Computed values

orthorhombic C14H8N6O4Pb (P21212, orthorhombic)
functional: r²SCAN + SOC
SOC-induced valence-band spin splitting: 0.00 meV
conduction-electron spin splitting: 13 meV
CB spin-splitting coefficient α: 0.19 eV Å

triclinic C13H9BrN2 (P-1, triclinic)
functional: r²SCAN + SOC
SOC-induced valence-band spin splitting: 0.00 meV
valence-band spin-splitting constant: 0.00 eV Å
conduction-electron spin splitting: 0.00 meV
CB spin-splitting coefficient α: 0.00 eV Å

Mg3CdO4 (Pmn21)
functional: r²SCAN + SOC
SOC-induced valence-band spin splitting: 0.00 meV
conduction-electron spin splitting: 0.00 meV

monoclinic CsGaThS4 (P21/m, monoclinic)
functional: r²SCAN + SOC
SOC-induced valence-band spin splitting: 0.00 meV
valence-band spin-splitting constant: 0.00 eV Å
conduction-electron spin splitting: 0.00 meV
CB spin-splitting coefficient α: 0.00 eV Å

triclinic BiSbCl6 (P1, triclinic)
functional: r²SCAN + SOC
SOC-induced valence-band spin splitting: 6 meV
valence-band spin-splitting constant: 0.14 eV Å
conduction-electron spin splitting: 460 meV

monoclinic CdZnO2 (P21, monoclinic)
functional: r²SCAN + SOC
SOC-induced valence-band spin splitting: 6 meV
conduction-electron spin splitting: 0.00 meV
CB spin-splitting coefficient α: 0.05 eV Å

monoclinic C12H12N2O2S2 (P21/c, monoclinic)
functional: r²SCAN + SOC
SOC-induced valence-band spin splitting: 0.00 meV
valence-band spin-splitting constant: 0.00 eV Å
conduction-electron spin splitting: 0.00 meV
CB spin-splitting coefficient α: 0.00 eV Å

12R-PbI2 (R-3m)
functional: r²SCAN + SOC
SOC-induced valence-band spin splitting: 0.00 meV
valence-band spin-splitting constant: 0.00 eV Å
conduction-electron spin splitting: 0.00 meV
CB spin-splitting coefficient α: 0.00 eV Å

BaZnCl4 (Pbcn)
functional: r²SCAN + SOC
SOC-induced valence-band spin splitting: 0.00 meV
valence-band spin-splitting constant: 0.00 eV Å
conduction-electron spin splitting: 0.00 meV
CB spin-splitting coefficient α: 0.00 eV Å

Zn(N3)2 (P21/c)
functional: r²SCAN + SOC
SOC-induced valence-band spin splitting: 0.00 meV
valence-band spin-splitting constant: 0.00 eV Å
conduction-electron spin splitting: 0.00 meV
CB spin-splitting coefficient α: 0.00 eV Å

monoclinic La2ONAt (C2/m, monoclinic)
functional: r²SCAN + SOC
SOC-induced valence-band spin splitting: 0.00 meV
valence-band spin-splitting constant: 0.00 eV Å
conduction-electron spin splitting: 0.00 meV
CB spin-splitting coefficient α: 0.00 eV Å

monoclinic C10H16N2O3S4 (C2/c, monoclinic)
functional: r²SCAN + SOC
SOC-induced valence-band spin splitting: 0.00 meV
valence-band spin-splitting constant: 0.00 eV Å
conduction-electron spin splitting: 0.00 meV
CB spin-splitting coefficient α: 0.00 eV Å

trigonal SrCa(OH)2Br2 (P3m1, trigonal)
functional: r²SCAN + SOC
SOC-induced valence-band spin splitting: 0.00 meV
conduction-electron spin splitting: 0.00 meV

monoclinic Sr(NH2)2 (P21/c, monoclinic)
functional: r²SCAN + SOC
SOC-induced valence-band spin splitting: 0.00 meV
valence-band spin-splitting constant: 0.00 eV Å
conduction-electron spin splitting: 0.00 meV
CB spin-splitting coefficient α: 0.00 eV Å

tetragonal CaAg2F8 (P4/mcc, tetragonal)
functional: r²SCAN + SOC
SOC-induced valence-band spin splitting: 0.00 meV
valence-band spin-splitting constant: 0.00 eV Å
conduction-electron spin splitting: 0.00 meV
CB spin-splitting coefficient α: 0.00 eV Å

cubic Cs2HgSiCl6 (Fm-3m, cubic)
functional: r²SCAN + SOC
SOC-induced valence-band spin splitting: 0.00 meV
valence-band spin-splitting constant: 0.00 eV Å
conduction-electron spin splitting: 0.00 meV
CB spin-splitting coefficient α: 0.00 eV Å